At the DFT-LDA level, Pd2MgCaO6 (Amm2) shows an E_form of -1.79 eV per atom.
At the DFT-LDA level, SrCaIr4Ge4 (Cmmm) shows an atomic volume of 17.7 A^3/atom.
According to DFT (PBEsol), Ca2PtO4 (Pbam) has a theoretical minimum direct band gap of 1.363 eV.
According to optB88-vdW, HgPbSeTe (P-6m2) has an E_form of -0.14 eV per atom.
According to HSE06 hybrid DFT, ZrNbMo4 (P-3m1) has a stiffness matrix element C33 of 231.4 GPa, a stiffness matrix element C44 of 90.50 GPa, a VRH Poisson's ratio of 0.348, a polycrystalline P-wave velocity of 5.752 km s⁻¹, a polycrystalline transverse sound velocity of 2.776 km s⁻¹ and a θ_D from elastic constants of 364.1 K.
According to DFT (PBEsol), CdCN2 (cadmium carbodiimide) (R-3m) (under biaxial strain of -0.5% in the (0001) plane) has a theoretical bandgap energy of 2.26 eV.
At the DFT (PBEsol) level, InGa2AlAs4 (Cm) shows an atomic volume of 24.0 A^3/atom.
According to DFT (PBEsol), GeSiO4 (Cmmm) (biaxially strained by -3% in the (001) plane, cell otherwise fixed) has a theoretical minimum direct band gap of 3.849 eV.
According to optB86b-vdW, CdY2Ag (P4/mmm) (-2.4% biaxial strain in the (001) plane) has a mean density of states in a window of roughly ±0.2 eV centred on E_F of 0.968 states/eV per atom, a mean Fermi velocity ⟨v_F⟩ of 3.003 10⁵ m/s, an energy relative to the unstrained structure of 4.347 meV/atom and a half-trace of the in-plane stress tensor (compression negative) of -0.929 GPa.
According to DFT (PBEsol), W3Mo3Nb4Ta2 (Cm) has an E_form of -0.08 eV per atom.
At the DFT (PBEsol) level, FrLuS2 (P63/mmc) shows a theoretical bandgap energy of 1.79 eV.
At the r2SCAN meta-GGA level, Ga2InP2Sb (Imm2) (-2.25% strain applied along the [010] axis) shows an energy relative to the unstrained structure of 4.312 meV/atom and a σ (uniaxial, tension positive) of -2.517 GPa.
According to PBEsol on HSE06 bands + SOC, AlSiCN (P3m1) has a basal-plane hole mobility at 300 K of 110.2 cm² V⁻¹ s⁻¹, a hole mobility parallel to the applied stress at 300 K of 110.2 cm² V⁻¹ s⁻¹ and an average hole mobility perpendicular to the stress at 300 K of 66.33 cm² V⁻¹ s⁻¹.
At the r2SCAN+D3(BJ) level, WVNb2 (Fm-3m) shows a mean density of states in a window of roughly ±0.2 eV centred on E_F of 1.214 states/eV per atom and a mean Fermi velocity ⟨v_F⟩ of 5.237 10⁵ m/s.
At the HSE06 hybrid DFT level, ZnNiTe (F-43m) shows an atomic volume of 17.6 A^3/atom.
At the HISS level, CoRuMo6 (Pm-3) shows a theoretical bandgap energy of 0.00 eV.
According to r2SCAN meta-GGA, Ga2In2BAs5 (I-4m2) (+1.5% strain applied along the [110] axis) (remark: without LO-TO splitting) has a highest phonon wavenumber at q = 0 (without LO–TO splitting) of 539 cm^-1.
According to SevenNet-l3i5 (machine-learned potential), AgYCaSrSe4 (P2/m) has an E_form of -1.60 eV per atom.
At the HSE06 hybrid DFT level, HgZnBe2S4 (P-42m) (under biaxial strain of -0.5% in the (001) plane) (remark: without LO-TO splitting) shows a highest phonon wavenumber at q = 0 (without LO–TO splitting) of 551 cm^-1.
At the AM05+SOC level, Pt2Sc3 (P-3m1) shows a mean density of states in a window of roughly ±0.2 eV centred on E_F of 0.567 states/eV per atom.
According to DFT (PBEsol), CuAg2Pt (Cmmm) has a mean density of states in a window of roughly ±0.2 eV centred on E_F of 0.337 states/eV per atom, a mean Fermi velocity ⟨v_F⟩ of 7.915 10⁵ m/s, a G_VRH of 49.92 GPa, an E_Hill of 136.1 GPa, an unscreened plasma energy averaged over polarisation directions of 6.545 eV and a directionally averaged resistivity–mean free path product of 10.21 10⁻¹⁶ Ω m².
At the WC level, Al2Li2Se3Te (C2) (remark: doubtful) shows a harmonic average of the effective mass of holes over crystal directions of 0.539 mₑ.
At the AM05 level, Cd5LiPd2 (Cmmm) (remark: doubtful: it includes the strain energy of another functional's geometry) shows an E_form of -0.29 eV per atom.
According to DFT (PBEsol), YSc2GaN4 (R3m) has a min. optical phonon freq. at Γ (imag. as negative) of 93.01 cm^-1.